Simulation summary

formula; space group; theory; remark; atomic volume [Å3/atom]
Ni4Cu3; I4/mmm; MACE-MPA-0 (machine-learned potential); -; 11.4
ordered Ba₀.₅Ca₀.₅Al₂O₄; #6; SevenNet-0+D3(BJ) (machine-learned potential); -; 11.4
BaSr₂Fe₂SnO₉; #164; MACE-MPA-0 (machine-learned potential); -; 13.0
BeSiP2; I-42d; GAM; -; 16.6
MnCo₄Te₆; #148; PET-OMat-S (machine-learned potential); not the ground state; 19.7
ordered Zn₂MgIn₀.₂₅Ga₀.₇₅; #2; DFT (PBEsol); -; 17.0
ordered In₀.₂₅Ga₀.₇₅As₀.₅Sb₀.₅; #8; PET-OMat-S (machine-learned potential); -; 28.4
RuNi₃Pt₂; #38; DFT (PBEsol); -; 12.7
CrIn₂S₄; #74; r2SCAN meta-GGA; -; 21.8
TaPt₂Al₅; #69; DFT (PBEsol); -; 15.2
Zr2Ru3NiSiGe2; Pm; r2SCAN meta-GGA; -; 15.4
TiNb₂Si₆; #21; r²SCAN+SOC; -; 14.4